First-principles data

[RPBE] rhombohedral InAlO3 (R32), nitrogen-on-oxygen substitution (4-fold site), x_N = 16.7%: theoretical largest energy gap near the Fermi level = 1.058 eV, theoretical HOMO-LUMO gap = 0.468 eV
[MACE-MPA-0 (machine-learned potential)] monoclinic ordered CuGa0.5Al0.5O2(010) slab (C2/m), slab thickness = 4.4 Å: surface formation energy = 1.14 J m-2
[GGA-PBEsol] rhombohedral CdInAlO4 (R3m): θD from elastic constants = 363.1 K
[GGA-PBEsol] rhombohedral ordered ZnS0.5Te0.5(11-20) slab (R3m), slab thickness = 8.1 Å: CBM depth below vacuum = 3.62 eV
[r²SCAN] hexagonal Ga2AlN3 (P63mc), neutral vacant nitrogen site (next to 3 Al and 1 Ga), 48-atom simulation cell (remark: doubtful: the moment doesn't fit the electron count, so bands are partly filled on this k-mesh): net magnetic moment of the simulation cell (spin only) = 0.532 Bohr magnetons, maximum site-projected spin moment = 0.014 Bohr magnetons
[GGA-PBEsol] trigonal ordered Sn0.125Ge0.75Si0.125 (P3m1), antimony-on-tin substitution, 1 of 4 replaced: substitutional energy = 0.44 eV
[GGA-PBEsol] Bi3SbS3Te3, neutral vacant sulfur site (next to 5 Bi and 1 Sb) in a sheet, 20-atom simulation cell, with respect to the elemental phases (remark: doubtful: it includes the strain energy of another functional's geometry): E_form = 1.80 eV
[RPBE] MoAs2 (I4/mmm), (100) surface, 8.4 Å film (remark: doubtful: it includes the strain energy of another functional's geometry): surface formation energy = 0.68 J m-2
[PBE+D3(BJ)] cubic ordered GaAs0.25P0.75 (P-43m): modulus of rigidity (Hill average) = 47.95 GPa, Young's modulus E in the Hill approximation = 120.3 GPa, maximum zone-centre phonon frequency ω_max of the modelled cell = 360.4 1/cm, formation energy referenced to the F-43m phases of GaAs and GaP = 5.739 meV atom⁻¹, Poisson's ratio νH in the Hill approximation = 0.255, empirical-model Hv = 7.240 GPa
[HSE] cubic cobalt aluminate (Fd-3m): theoretical HOMO-LUMO gap = 5.123 eV, maximum site-projected spin moment = 2.683 Bohr magnetons; vs measured: ordered moment 1.9 μB (spinel, for Co, collinear, along [001])
[revPBE] trigonal Ti3CN2 (P-3m1), neutral vacant titanium site (next to 3 C and 3 N), 24-atom simulation cell, with respect to the elemental phases (remark: doubtful: it includes the strain energy of another functional's geometry): E_form = 5.08 eV
[GGA-PBE] trigonal Sn4C3Ge(11-20) slab (P3m1), slab thickness = 5.6 Å: mean nearest-neighbour (NN) spacing = 2.097 Å, film thickness (nucleus to nucleus) = 4.936 Å, shortest interatomic distance = 1.328 Å